Computed values

Crystal  Case  Theory  Remark  Result
amorphous SiO2 with 4.1 OH per nm²  reaction O-H* + HfCl4 → O-HfCl3* + HCl at a full inhibitor layer of (dimethylamino)dimethyl(3,3,3-trifluoropropyl)silane (bound by SiMe2(C2H4CF3)(NMe2) + H* → SiC5H10F3* + C2H7N; 2.1 per nm²), less one molecule per cell,, 1.45 nm² cell  optB88-vdW//r2SCAN+rVV10  not checked against measurements; one patch of a glass that a learned potential made; the slab has a lower form  energy of the transition state with respect to the separated reactants -0.44 eV; E<sub>a</sub> from the adsorbed state 0.55 eV; transition-state destabilization by the inhibitor (positive if raised), inhibited minus uninhibited surface at their respective best sites 0.25 eV; energy change of reaction from isolated reactants to adsorbed products -0.82 eV; overall reaction energy, separated reactants to separated products -0.38 eV
bare amorphous HfO<sub>2</sub> substrate  reaction [C6H5N]H* + MoO2Cl2 → [C6H5N]MoO2Cl* + HCl at a full inhibitor layer of aniline (bound by aniline → C6H6N* + H*; 1.7 per nm²), less one molecule per cell,, surface cell area 1.19 nm², p = 10 Pa  transition-state theory on HSE06-D3(BJ)//r2SCAN+rVV10  not checked against measurements; one patch of a glass that a learned potential made; the reference layer relaxed to a lower form; with estimated vibrations  log10 of the site-normalized net reaction rate in s⁻¹ at 250 °C, with competing channels neglected 0.2; log10 of the site-normalized net reaction rate in s⁻¹ at 400 °C, with competing channels neglected 3.4; log10 of the site-normalized net reaction rate in s⁻¹ at 550 °C, with competing channels neglected 4.1